Computed values

Q: What does PET-MAD (a learned potential) give for the second variant of the Σ17(410) grain boundary in tungsten with boron occupying interstice 1?
A: The grain boundary segregation energy per defect is -3.64 eV and the grain boundary expansion is 0.333 angstrom.

Task: estimate the r2SCAN (our DFT code) result for oxygen on Re(0001) at +6.5% strain.
Answer: O adsorption energy at 1/4 ML coverage -4.16 eV, adsorption energy E_ads of the O added between 1/4 and 1/2 ML -4.05 eV, adsorption energy E_ads of the O added between 1/2 and 1 ML -3.58 eV and ν⊥(O) at 1/4 ML 476 1/cm

Q: What does PET-MAD (a learned potential) give for chemisorbed O on 1 ML Co/Cu(111) strained by +3%?
A: The O adsorption energy at 1/4 ML coverage is -4.95 eV, the adsorption energy E_ads of the O added between 1/4 and 1/2 ML is -4.17 eV, the adsorption energy E_ads of the O added between 1/2 and 1 ML is -3.23 eV and the ν⊥(O) at 1/4 ML is 486 1/cm.

Task: estimate the PET-MAD (a learned potential) result for a Σ3(112) grain boundary in Mo with its tight atom taken out.
Answer: grain boundary segregation energy per defect -2.64 eV, grain boundary formation energy 0.602 J/m^2 and grain boundary expansion 0.0373 angstrom

Q: What does r2SCAN (VASP, relaxed, force limit: 0.01) give for P for Si in the film (site 9, with 4 Ti, 1 Ge and 1 Si as neighbours) at a contact of amorphous Ti0.50(Si,Ge)0.50 on Si0.5Ge0.5, sample 6?
A: The energy change on segregation from the bulk is -1.43 eV, the electron SBH shift is 0.015 eV and the ΔV on dopant incorporation is -0.715 Å³.

Task: estimate the r2SCAN (VASP, four layers) result for chemisorbed O on 1 ML Co/Os(0001) strained by -3% (remark: may be unconverged).
Answer: ΔΦ at 1/4 ML 0.55 eV

Task: estimate the HSE06 + spin-orbit coupling result for the gallium impurity occupying silicon site 3 in plane 2, surrounded by 4 Si, at an amorphous Ti₀.₅₀Si₀.₅₀ contact on silicon (sample 22).
Answer: energy change on segregation from the bulk -0.724 eV and electron SBH shift 0.403 eV

Q: What does OrbMol (a learned potential, on PBE0 structures) give for the insertion of InCl into the ClH₂Si–Cl bond?
A: The insertion TS energy relative to isolated reactants is 119.23 kJ/mol and the product energy relative to separated reactants is 28.79 kJ/mol.

Q: What does PET-MAD (a learned potential) give for B migration along O-Si⁴⁺-O at the Si(001)/SiO₂ interface (model B, around site 31, Si-O-Si angles 157° and 141°)?
A: The net energy change on hopping is -0.106 eV and the migration barrier Em is 0.954 eV.

Q: What does a tunnelling model on HSE06 (VASP, unrelaxed) give for Al for Ge in plane 3 (site 4, with 1 Ti, 1 Ge and 3 Si as neighbours) at a contact of amorphous Ti0.33(Si,Ge)0.67 on Si0.5Ge0.5, sample 4?
A: The log10 of the specific contact resistivity in Ω·cm² is -9.17.

Q: What does PET-MAD (a learned potential) give for Al migration along the Si⁰–Si²⁺–O path at the Si(001)/SiO₂ interface (model B, entry 27, Si–Si bond length 2.36 Å, Si–O–Si bond angle 143°)?
A: The net energy change on hopping is -1.12 eV and the migration barrier Em is 0.0280 eV.

Task: estimate the kinetic Monte Carlo on PET-MAD (a learned potential) result for O/Mo(1 ML)/W(110) (30 L O₂ dosed at 400 K).
Answer: O* coverage 0.75 ML

Task: estimate the BEEF-vdW (Quantum ESPRESSO) result for O₂/Os(0001) (θO = 3/4 ML) (remark: may be unconverged).
Answer: φ of the starting surface before O₂ is added 6.36 eV

Q: What does PET-MAD (a learned potential) give for P diffusing via the Si²⁺-O-Si³⁺ path across site 24 (∠Si-O-Si = 152°) in model B of the Si(001)/SiO₂ interface?
A: The formation energy with respect to the atom in crystalline silicon is 3.62 eV, the net energy change on hopping is 0.241 eV and the migration barrier Em is 0.685 eV.

Q: What does a tunnelling model on r2SCAN (VASP, relaxed) give for the Sb dopant occupying Si site 10 in the amorphous Ti₀.₅₀Si₀.₅₀ contact film on Si (wide sample 10, neighboring atoms: 4 Ti and 3 Si)?
A: The log10 of the specific contact resistivity in Ω·cm² is -9.17.

Task: estimate the MP2 (Psi4, basis: jun-cc-pV(Q+d)Z) result for the insertion of BCl into the H₃Ge–Cl bond.
Answer: well depth of the reactant complex 9.83 kJ/mol, insertion TS energy relative to isolated reactants 31.31 kJ/mol and product energy relative to separated reactants -289.88 kJ/mol

Q: What does kinetic Monte Carlo on r2SCAN (VASP, hop ceiling: 20) give for oxygen on the (0001) face of ruthenium after a 30-langmuir dose of O₂ at 400 K?
A: The O* coverage is 0.46 ML.

Task: estimate the LDA (SIESTA, on a learned potential's structure, single-ζ) result for the Mo Σ3(112) grain boundary with S substituted at both the loose and tight sites (3× supercell).
Answer: area-specific resistance 0.9825 fΩ m²

Q: What does r2SCAN (VASP) give for an oxygen adlayer on a Fe(110) slab at -3% strain with the second metal layer replaced by Ni?
A: The O adsorption energy at 1/4 ML coverage is -3.45 eV, the adsorption energy E_ads of the O added between 1/4 and 1/2 ML is -1.90 eV, the adsorption energy E_ads of the O added between 1/2 and 1 ML is -1.05 eV, the ΔΦ at 1/4 ML is 0.39 eV and the ν⊥(O) at 1/4 ML is 490 1/cm.

Q: What does r2SCAN give for a Σ11(332) grain boundary in Cu with S for its tight atom?
A: The grain boundary segregation energy per defect is -0.475 eV, the grain boundary formation energy is 0.535 J/m^2, the grain boundary expansion is 0.841 angstrom and the area-specific resistance is 0.5337 fΩ m².

Q: What does the mean of r2SCAN and BEEF-vdW give for oxygen on Al(111) at +0.8% strain?
A: The O adsorption energy at 1/4 ML coverage is -4.47 eV, the adsorption energy E_ads of the O added between 1/4 and 1/2 ML is -4.88 eV, the adsorption energy E_ads of the O added between 1/2 and 1 ML is -5.14 eV, the ΔΦ at 1/4 ML is -0.05 eV, the ν⊥(O) at 1/4 ML is 383 1/cm and the swap energy of the two topmost layers of the oxygen-covered surface is 0.00 eV/atom.

Q: What does PET-MAD (a learned potential) give for a Σ3 twist (110) grain boundary in Mo with O in hole 1 and S for its roomy atom, in a 2-fold cell?
A: The grain boundary segregation energy per defect is -1.36 eV, the grain boundary formation energy is -0.381 J/m^2 and the grain boundary expansion is 0.487 angstrom.

Task: estimate the kinetic Monte Carlo on BEEF-vdW (VASP) result for oxygen on the (0001) face of titanium after a 1.5-langmuir dose of O₂ at 350 K.
Answer: O* coverage 0.33 ML

Task: estimate the r2SCAN (CP2K, on a learned potential's structure) result for a Σ5(210) CSL boundary in Rh decorated with P at interstice no. 1.
Answer: area-specific resistance 0.516 fΩ m²